HSE06 hybrid DFT run on MgLaPdSi2 (I-4m2), (100) surface plane, 10.4 Å film finished: theoretical band gap = 0.0 eV
LDA (VWN) run on Pd3Cu (P6_3/mmc) finished: theoretical band gap = 0.0 eV
HSE06 hybrid DFT run on Sc4Ga2O (I4/mmm), (100) surface plane, 10.4 Å film finished: theoretical band gap = 0.0 eV
r2SCAN meta-GGA run on MoGe (P2_13) finished: theoretical band gap = 0.0 eV
MS-B86bl run on Ta5Ru, (010) film, about 14 Å thick ({110} on the underlying cubic axes), with Nb for the outermost Ta finished: theoretical band gap = 0.0 eV
WC run on Ag2Pd4Al (P1) finished: theoretical band gap = 0.0 eV
r2SCAN meta-GGA run on Ga4SeS3Te2 (Cm) finished: theoretical band gap = 2.3 eV
HSE06+D3 run on Bi2Sb4S3Te6 (Cm) finished: theoretical band gap = 0.6 eV